Q: What does r2SCAN on HSE06 geometries give for the hydrogen-carbon pair (H_i–C_Si) in beta-trisilicon tetranitride (charge 0, spin 1/2, about Cs symmetry, nucleus: Si with 4 N at 1.72 to 1.77 Å, 2.72 Å from the atom with the most spin, mean of 2 alike) (remark: this charge is never the stable one)?
A: The Voronoi spin population of the atom is 0.009 electrons.